Crystal & System & Theory & Remark & Result \\
\hline
(110)-oriented silicon in which every top surface atom carries one H atom & etch step (*Si)(*SiH)Si(OH)2 + HF(g) → (*SiH)SiF(OH)2 + *SiH (HF breaking the Si-Si back bond; once the site has reacted with 1 H2O), simulation box with 1.25 nm² in-plane area & transition-state theory on HSE06-D3(BJ)//r2SCAN+rVV10 & r2SCAN+rVV10 missed its lab check on barriers & log10 of the forward rate per vacant site (s⁻¹) from the gas at a reactant partial pressure of 1 Torr and 25 °C -15.2; log10 of the forward rate per vacant site (s⁻¹) from the gas at a reactant partial pressure of 1 Torr and 250 °C -7.3; log10 of the forward rate per vacant site (s⁻¹) from the gas at a reactant partial pressure of 1 Torr and 600 °C -3.0; log₁₀ of the surface reaction rate constant k (s⁻¹) from the adsorbed state at 25 °C -13.2; log₁₀ of the surface reaction rate constant k (s⁻¹) from the adsorbed state at 250 °C -1.9; log₁₀ of the surface reaction rate constant k (s⁻¹) from the adsorbed state at 600 °C 4.1 \\
amorphous Si3N4 surface terminated with 4.3 NH2 and 4.3 NH per nm² & etch step (*N)SiF3 + HF(g) → *NH + SiF4(g) (HF breaking the last Si-N back bond, with a neighbouring group of the surface as the proton's relay; once the site has reacted with 2 HF), surface Si with pre-reaction bonds to F of 1.57, 1.58 and 1.59 Å and to N of 1.68 Å, of which the 1.68 Å one breaks, lateral cell area 1.16 nm² & transition-state theory on HSE06-D3(BJ)//r2SCAN+rVV10 & r2SCAN+rVV10 missed its lab check on barriers; a higher saddle may lie on the way; its edge-sharing tetrahedra may be unusually reactive; one patch of a glass that a learned potential made; one site of one small amorphous model; the reference surface relaxed to a lower form; the surface is metastable, as it has a lower form & log10 of the forward rate per vacant site (s⁻¹) from the gas at a reactant partial pressure of 1 Torr and 250 °C 3.5; log10 of the forward rate per vacant site (s⁻¹) from the gas at a reactant partial pressure of 1 Torr and 600 °C 2.7; log₁₀ of the surface reaction rate constant k (s⁻¹) from the adsorbed state at 25 °C 2.4; log₁₀ of the surface reaction rate constant k (s⁻¹) from the adsorbed state at 250 °C 6.4; log₁₀ of the surface reaction rate constant k (s⁻¹) from the adsorbed state at 600 °C 8.5 \\
hydroxylated α-cristobalite SiO2(101) (single silanols, 4.9 OH/nm²) & reaction O-AlMe(OiPr)* + NH3 → O-AlMe(NH2)* + iPrOH (co-reactant's ligand exchange; following O-H* + AlMe2(OiPr) → O-AlMe(OiPr)* + CH4; the grafted Al is bonded to one O and one OH of the surface), simulation box cross-sectional area: 1.63 nm2 & transition-state theory on rev-vdW-DF2//r2SCAN+rVV10 & r2SCAN+rVV10 missed its lab check on barriers & log10 of the gas-surface reaction rate per available site (s⁻¹) at a reactant partial pressure of 1 Torr and 100 °C 4.3; log10 of the gas-surface reaction rate per available site (s⁻¹) at a reactant partial pressure of 1 Torr and 200 °C 3.8; log10 of the gas-surface reaction rate per available site (s⁻¹) at a reactant partial pressure of 1 Torr and 300 °C 3.5; log10 of the gas-surface reaction rate per available site (s⁻¹) at a reactant partial pressure of 1 Torr and 400 °C 3.3; log10 k for the surface reaction of the adsorbed reactant (k in s⁻¹, 100 °C) 4.7; log10 k for the surface reaction of the adsorbed reactant (k in s⁻¹, 200 °C) 6.2 \\
Ge(100)-(2×1), with one Br on each dimer atom & etch step (*Ge)2(*GeBr)GeBr + MeOH(g) → (*Ge)2(*GeBr)Ge(OCH3) + HBr(g) (MeOH replacing Br), 1.28 nm² cell & transition-state theory on rev-vdW-DF2//r2SCAN+rVV10 & r2SCAN+rVV10 missed its lab check on barriers; the saddle may be that of another motion & log10 of the forward rate per vacant site (s⁻¹) from the gas at a reactant partial pressure of 1 Torr and 25 °C -11.3; log10 of the forward rate per vacant site (s⁻¹) from the gas at a reactant partial pressure of 1 Torr and 250 °C -6.1; log10 of the forward rate per vacant site (s⁻¹) from the gas at a reactant partial pressure of 1 Torr and 600 °C -3.2; log₁₀ of the surface reaction rate constant k (s⁻¹) from the adsorbed state at 25 °C -4.8; log₁₀ of the surface reaction rate constant k (s⁻¹) from the adsorbed state at 250 °C 1.5 \\